1. 4H-SiC (P63mc) with N on 6.25% of the Si sites (3.0×10²¹ cm⁻³), periodic array of neutral dopants, site beside 4 C (quasi-cubic), at the undoped r2SCAN lattice, site symmetry m, no spin-orbit coupling: HSE06 on r2SCAN geometries (remark: not checked against measurements; another form is close in energy, and other methods may prefer it; the valence band edge is ill-defined) calculated mean energy of the minority-spin N p level in the gap (above the valence band edge) 2.24 eV, calculated bottom of the minority-spin N p level in the gap (above the valence band edge) 2.18 eV, calculated top of the minority-spin N p level in the gap (above the valence band edge) 2.36 eV, filling of the minority-spin N p level in the gap 0.0 %, share on N of the minority-spin N p level in the gap 40 %